DFT results

Calculations on Cs4CaSn3Cl12 (Im-3m) with r2SCAN + SOC yield a valence-band spin-splitting energy of 0.00 meV, a valence-band spin-splitting coefficient α of 0.00 eV Å, a CB split-off energy of 0.42 eV, a conduction band spin-splitting energy of 0.00 meV and a linear spin-splitting coefficient of the conduction band of 0.00 eV Å.
With r2SCAN + SOC, we obtain for AgTiO(PO4) (C2/c) a valence-band spin-splitting energy of 0.00 meV, a valence-band spin-splitting coefficient α of 0.00 eV Å, a conduction band spin-splitting energy of 0.00 meV and a linear spin-splitting coefficient of the conduction band of 0.00 eV Å.
Calculations on Br8 K3 Rb1 Tl4 (No. 166) with r2SCAN + SOC yield a valence-band spin-splitting energy of 0.00 meV, a valence-band spin-splitting coefficient α of 0.00 eV Å, a conduction band spin-splitting energy of 0.00 meV and a linear spin-splitting coefficient of the conduction band of 0.00 eV Å.
Calculations on CsBeAsO4 (Pna21) with r2SCAN + SOC yield a valence-band spin-splitting energy of 0.00 meV and a conduction band spin-splitting energy of 0.00 meV.
With r2SCAN + SOC, we obtain for Bi3 Nb1 O9 Ti1 (No. 107) a valence-band spin-splitting energy of 0.00 meV, a conduction band spin-splitting energy of 0.00 meV and a linear spin-splitting coefficient of the conduction band of 0.18 eV Å.
With r2SCAN + SOC, we obtain for CoScCl6 (C2) a valence-band spin-splitting energy of 19 meV and a conduction band spin-splitting energy of 1 meV.
Calculations on KNa3Al4Ge4O16 (P21) with r2SCAN + SOC yield a valence-band spin-splitting energy of 0.00 meV and a conduction band spin-splitting energy of 0.00 meV.
Calculations on C16H12BrMnN2O3S (No. 2) with r2SCAN + SOC yield a valence-band spin-splitting energy of 0.00 meV, a valence-band spin-splitting coefficient α of 0.00 eV Å, a conduction band spin-splitting energy of 0.00 meV and a linear spin-splitting coefficient of the conduction band of 0.00 eV Å.
With r2SCAN + SOC, we obtain for Li5 Nb1 O5 (No. 12) a valence-band spin-splitting energy of 0.00 meV, a valence-band spin-splitting coefficient α of 0.00 eV Å, a conduction band spin-splitting energy of 0.00 meV and a linear spin-splitting coefficient of the conduction band of 0.00 eV Å.
With r2SCAN + SOC, we obtain for Bi1 Cs1 Ge1 S4 (No. 14) a valence-band spin-splitting energy of 0.00 meV, a valence-band spin-splitting coefficient α of 0.00 eV Å, a conduction band spin-splitting energy of 0.00 meV and a linear spin-splitting coefficient of the conduction band of 0.00 eV Å.
Calculations on As1 Br3 F6 (No. 2) with r2SCAN + SOC yield a valence-band spin-splitting energy of 0.00 meV, a valence-band spin-splitting coefficient α of 0.00 eV Å, a conduction band spin-splitting energy of 0.00 meV and a linear spin-splitting coefficient of the conduction band of 0.00 eV Å.
Calculations on F1 La1 Se1 (No. 62) with r2SCAN + SOC yield a valence-band spin-splitting energy of 0.00 meV, a valence-band spin-splitting coefficient α of 0.00 eV Å, a conduction band spin-splitting energy of 0.00 meV and a linear spin-splitting coefficient of the conduction band of 0.00 eV Å.
Calculations on C18H10Cl2O2S2 (P-1) with r2SCAN + SOC yield a valence-band spin-splitting energy of 0.00 meV, a valence-band spin-splitting coefficient α of 0.00 eV Å, a conduction band spin-splitting energy of 0.00 meV and a linear spin-splitting coefficient of the conduction band of 0.00 eV Å.
Calculations on BaCa3Ge2 (Pmc21) with r2SCAN + SOC yield a valence-band spin-splitting energy of 4 meV, a valence-band spin-splitting coefficient α of 0.30 eV Å, a conduction band spin-splitting energy of 0.00 meV and a linear spin-splitting coefficient of the conduction band of 0.08 eV Å.
With r2SCAN + SOC, we obtain for Br6 Cd1 Pb1 Rb2 (No. 225) a valence-band spin-splitting energy of 0.00 meV, a valence-band spin-splitting coefficient α of 0.00 eV Å, a conduction band spin-splitting energy of 0.00 meV and a linear spin-splitting coefficient of the conduction band of 0.00 eV Å.
With r2SCAN + SOC, we obtain for Cl6 Tl3 Y1 (No. 5) a valence-band spin-splitting energy of 1 meV, a conduction band spin-splitting energy of 6 meV and a linear spin-splitting coefficient of the conduction band of 0.18 eV Å.
Calculations on tetrarooseveltite (BiAsO4) with r2SCAN + SOC yield a valence-band spin-splitting energy of 0.00 meV, a valence-band spin-splitting coefficient α of 0.00 eV Å, a conduction band spin-splitting energy of 0.00 meV and a linear spin-splitting coefficient of the conduction band of 0.00 eV Å.
With r2SCAN + SOC, we obtain for Mo2 O8 Pb1 Tl2 (No. 166) a valence-band spin-splitting energy of 0.00 meV, a valence-band spin-splitting coefficient α of 0.00 eV Å, a conduction band spin-splitting energy of 0.00 meV and a linear spin-splitting coefficient of the conduction band of 0.00 eV Å.
Calculations on F7 Lu2 Tl1 (No. 65) with r2SCAN + SOC yield a valence-band spin-splitting energy of 0.00 meV, a valence-band spin-splitting coefficient α of 0.00 eV Å, a conduction band spin-splitting energy of 0.00 meV and a linear spin-splitting coefficient of the conduction band of 0.00 eV Å.
Calculations on Rb3K2AuSb2 (R-3m) with r2SCAN + SOC yield a valence-band spin-splitting energy of 0.00 meV, a valence-band spin-splitting coefficient α of 0.00 eV Å, a conduction band spin-splitting energy of 0.00 meV and a linear spin-splitting coefficient of the conduction band of 0.00 eV Å.
With r2SCAN + SOC, we obtain for CaMgTi2O6 (R3) a valence-band spin-splitting energy of 5 meV and a conduction band spin-splitting energy of 5 meV.
Calculations on Br3 Cu1 Li2 (No. 44) with r2SCAN + SOC yield a valence-band spin-splitting energy of 8 meV, a valence-band spin-splitting coefficient α of 0.20 eV Å and a conduction band spin-splitting energy of 0.00 meV.
With r2SCAN + SOC, we obtain for C2 O6 Pt1 Rb2 (No. 12) a valence-band spin-splitting energy of 0.00 meV, a valence-band spin-splitting coefficient α of 0.00 eV Å, a conduction band spin-splitting energy of 0.00 meV and a linear spin-splitting coefficient of the conduction band of 0.00 eV Å.
With r2SCAN + SOC, we obtain for O11 Sr4 Zr4 (No. 1) a valence-band spin-splitting energy of 6 meV, a conduction band spin-splitting energy of 28 meV and a linear spin-splitting coefficient of the conduction band of 0.20 eV Å.
With r2SCAN + SOC, we obtain for H2 O6 P2 Zr1 (No. 164) a valence-band spin-splitting energy of 0.00 meV, a valence-band spin-splitting coefficient α of 0.00 eV Å, a conduction band spin-splitting energy of 0.00 meV and a linear spin-splitting coefficient of the conduction band of 0.00 eV Å.
Calculations on K2Cd3Te4 (Pnma) with r2SCAN + SOC yield a valence-band spin-splitting energy of 0.00 meV, a valence-band spin-splitting coefficient α of 0.00 eV Å, a conduction band spin-splitting energy of 0.00 meV and a linear spin-splitting coefficient of the conduction band of 0.00 eV Å.
Calculations on Ag1 Na1 Se1 (No. 62) with r2SCAN + SOC yield a valence-band spin-splitting energy of 0.00 meV, a valence-band spin-splitting coefficient α of 0.00 eV Å, a conduction band spin-splitting energy of 0.00 meV and a linear spin-splitting coefficient of the conduction band of 0.00 eV Å.
With r2SCAN + SOC, we obtain for Rb2 Te5 (No. 12) a valence-band spin-splitting energy of 0.00 meV, a valence-band spin-splitting coefficient α of 0.00 eV Å, a conduction band spin-splitting energy of 0.00 meV and a linear spin-splitting coefficient of the conduction band of 0.00 eV Å.
Calculations on Ba1 Cl3 H1 (No. 14) with r2SCAN + SOC yield a valence-band spin-splitting energy of 0.00 meV, a valence-band spin-splitting coefficient α of 0.00 eV Å, a conduction band spin-splitting energy of 0.00 meV and a linear spin-splitting coefficient of the conduction band of 0.00 eV Å.
Calculations on H8 N3 Na1 (No. 20) with r2SCAN + SOC yield a valence-band spin-splitting energy of 0.00 meV and a conduction band spin-splitting energy of 0.00 meV.
With r2SCAN + SOC, we obtain for C12H10N4O3 (No. 2) a valence-band spin-splitting energy of 0.00 meV, a valence-band spin-splitting coefficient α of 0.00 eV Å, a conduction band spin-splitting energy of 0.00 meV and a linear spin-splitting coefficient of the conduction band of 0.00 eV Å.
Calculations on As4 Ge1 Sr4 (No. 218) with r2SCAN + SOC yield a valence-band spin-splitting energy of 0.00 meV and a conduction band spin-splitting energy of 0.00 meV.